Simulation summary

At the r²SCAN+rVV10 level, Li2GeVO5 (P4/nmm) shows a largest atomic moment of 0.70 μB, a magnetisation of 0.00 T and a lead of parallel spins over the best other order of -1 meV per magnetic atom.